Computed values

bare TiN (100) substrate, surface Ti atom (bonded to H and 5 N; 0.1 Å above the adsorbate-free surface's top heavy atom) beside reacted HCl (split into Cl (on Ti) and H (on Ti)), θ = 0.86 nm⁻²
functional: RPBE ΔSCF on r²SCAN+rVV10 geometries
remark: its lab check passed, but had no case like this; other products may be lower
ΔBE(Ti 2p3/2) vs. the substrate peak: 0.20 eV

pristine (001) facet of C54-type TiSi2, surface Ti atom (bonded to H and 8 Si, and to S of the adsorbate; level with the adsorbate-free surface's top heavy atom) beside reacted H2S (split into SH (on Si and Ti) and H (on Si and Ti)), θ = 0.64 nm⁻²
functional: RPBE ΔSCF on r²SCAN+rVV10 geometries
remark: its lab check passed, but had no case like this; the thin slab distorts; the surface is metastable, as it has a lower form; other products may be lower
ΔBE(Ti 2p3/2) vs. the substrate peak: 0.58 eV